First-principles data

According to HSE06, ScTiS (space group P4/nmm) has a calculated energy band gap of 0.0 eV.

At the r2SCAN level, orthorhombic intermetallic V3Mn6Zn2Cd (space group Cmmm) (remark: doubtful) shows a formation energy of -0.2 eV atom⁻¹.

At the PBEsol level, cubic intermetallic MgYAg2 (space group Fm-3m) shows a compression modulus of 75 GPa.

At the PET-MAD-S 1.6 (machine-learned potential) level, rhombohedral Mo2InC (molybdenum indium carbide) (space group R3m) shows an average volume per atom of 15 A^3/atom.

At the PET-OMAD-S (machine-learned potential) level, tetragonal Zr2Ti2AsSb (space group I4mm) shows a wavenumber of the lowest-lying optical phonon at the Brillouin zone centre (negative if imaginary) of 91.26 cm-1.

According to Stillinger-Weber (force field), Zn7S5Te2 (space group R3m) has a wavenumber of the lowest-lying optical phonon at the Brillouin zone centre (negative if imaginary) of 33.29 cm-1.

At the optB88-vdW level, monoclinic CsRbOsO2F4 (space group Cm) (-1.5% biaxial strain in the (001) plane) shows a calculated direct band gap of 1.277 eV.

According to PBEsol, Hf4InSnN2 (space group P-6m2) has a formation energy of -1.1 eV atom⁻¹.

According to r2SCAN, monoclinic CaTlInBr2Cl2 (space group Cm) has a D_calc of 4.228 g/cm3, an average nearest-neighbor distance of 2.884 Å, a cell parameter a of 13.64 Å, a lattice constant b of 4.173 Å, a cell length c of 9.055 Å and a β (conventional cell) of 116.0 degrees.

According to r²SCAN+D3(BJ), triclinic TiAuCl6 (titanium gold chloride) (space group P-1) has a total magnetic moment per atom of 0.1 μ_B/atom.

According to PBEsol, monoclinic Cd2Zn2STe2Se (space group Pm) has a transverse wave speed cT in a polycrystalline solid of 1.874 km s⁻¹ and a θD from the mean sound velocity of 208.4 K.

At the MS2 level, ZrPtSi2 (space group R-3m) shows a formation energy of -0.6 eV atom⁻¹.